Compound; Space group; Method; Cell volume per atom [Å3/atom]
Ge7 Pa3 Si2; Amm2; DFT (r2SCAN); 20.0
Ba1 Ge1 Mg4 Sb2; R3m; HSEsol; 28.3
I1 Lu1 Mo1 O7; P3; r2SCAN+D4; 18.8
Ba5 O11 Sc4; I4/mmm; DFT (r2SCAN); 16.3
Au2 Hg1 Se2; Cmce; DFT (r2SCAN); 27.5
Al2 B1 Pd6; P-62m; DFT (r2SCAN); 13.5
spinel CdMn2O4; -; DFT (PBE); 12.3
Fe2 In1 Ta1; Fm-3m; DFT (r2SCAN); 15.0
Cr2AlC MAX phase; P63/mmc; DFT (r2SCAN); 11.3
B2 Mg1 O6 Yb2; R-3m; r2SCAN+rVV10; 10.5
Cu1 F6 Ni1; P-1; r2SCAN+U; 10.8
Na3B5O9; C2; DFT (r2SCAN); 11.3